## one Au atom on free-standing monolayer 1T-ZrS2 with two S vacancies, one in each face and as close as they can be
HSE06+rVV10 on r2SCAN+rVV10 geometries results
remark: not checked against measurements; the empty opening is metastable; leaving the opening costs more
barrier to pass through the sheet from where it lands: 1.17 eV

## one Cr atom on free-standing monolayer 1T-PtSe2 with one Pt vacancy
r2SCAN+rVV10 results
remark: not checked against measurements; the atom pulls one of the sheet's from its place; the atom falls into the opening, which then holds it; a hop in from further out wasn't calculated; leaving the opening costs more
barrier to pass through the sheet from where it lands (from above): 0.00 eV

## one Rh atom on suspended single-layer 1T-PtS2 with a closest-spaced pair of V_S, one per face
HSE06+rVV10 on r2SCAN+rVV10 geometries results
remark: not checked against measurements; the empty opening is metastable
barrier to pass through the sheet from where it lands: 2.09 eV

## Cr adatom on a free-standing 1H-WSe2 monolayer containing a single top-layer Se vacancy
HSE06+rVV10 on r2SCAN+rVV10 geometries results
remark: not checked against measurements; assumes that the spin changes freely
barrier to pass through the sheet from where it lands (from above): 3.77 eV
barrier to pass through the sheet from where it lands (from below): 2.15 eV

## one Fe atom on free-standing monolayer 1H-MoTe2 with one Te vacancy in the upper face
rev-vdW-DF2 on r2SCAN+rVV10 geometries results
remark: not checked against measurements; assumes that the spin changes freely
barrier to pass through the sheet from where it lands (from above): 2.81 eV
barrier to pass through the sheet from where it lands (from below): 0.01 eV

## single Pb atom on unsupported graphene with a six-carbon hole (one ring) functionalized with H, one per rim atom on all 6 rim atoms
rev-vdW-DF2 on r2SCAN+rVV10 geometries results
remark: not checked against measurements
barrier to pass through the sheet from where it lands: 1.88 eV

## single Ta atom on freestanding 1T-ZrS2 monolayer with one S vacancy in the top S layer
HSE06+rVV10 on r2SCAN+rVV10 geometries results
remark: not checked against measurements; may not be converged; a trap on the path costs more to leave
barrier to pass through the sheet from where it lands (from above): 1.54 eV
barrier to pass through the sheet from where it lands (from below): 2.42 eV

## one Ga atom on free-standing graphene with a Stone-Wales defect
HSE06+rVV10 on r2SCAN+rVV10 geometries results
remark: not checked against measurements
barrier to pass through the sheet from where it lands: 5.48 eV